formula, symmetry, case, method, lattice constant a [Å], lattice constant c [Å], density [g/cm³], mean distance to the nearest neighbour [Å], shortest distance from N to its first shell of neighbours [Å], longest distance from N to its first shell of neighbours [Å]
InGaAl2N4, R-3m, [0001] axis strained uniaxially by -1%, r2SCAN, 3.003, 29.36, 6.398, 2.090, 2.051, 2.259